Calculated properties

1. gallium nitride (GaN), Mn on the Ga site (MnGa), +2 charge state with 2 unpaired e⁻: r2SCAN on-site IFC of Mn (softest axis) 26.3 eV/Å², on-site force constant of Mn along the intermediate principal axis 27.8 eV/Å², on-site IFC of Mn (stiffest axis) 27.8 eV/Å²